{"compound": "C at the (11-21)[1-100] symmetric tilt grain boundary in hcp Ru", "system": "one solute atom per 0.84 nm²", "method": "r2SCAN meta-GGA", "remark": "not checked against measurements; the host has moments that may be an artifact", "energy change on moving the solute from an interstitial site in bulk Ru to its most stable site on either fracture surface [eV]": -1.72}
{"compound": "O at the coincidence boundary between Ru (0001) and WC-prototype TaN (0001) terminated by Ta", "system": "area per solute 1.01 nm², supercell with 16:13 surface cells, rotation angle 13.9°, in-plane strains in TaN of 2.2% and 2.2%", "method": "r2SCAN meta-GGA", "remark": "not checked against measurements; an idealized interface, with no sites tried inside the TaN; the host has moments that may be an artifact; the conductor would break within itself first", "surface segregation energy of an interstitial solute from bulk Ru onto the Ru fracture surface (< 0 when bound) [eV]": -4.34}